Cu3Au-type HfIr3; r2SCAN+rVV10; DOS near E_F (about ±0.4 eV) 0.695 states/eV per atom
AgO2 (Immm); CHGNet 0.3.0 (machine-learned potential); V/N 14.4 A^3/atom
CsAu2F3 (Immm); vdW-DF3-opt2; formation enthalpy -1.14 eV per atom
Ga2Al3As5 (I-4m2); OFR2; V/N 22.6 A^3/atom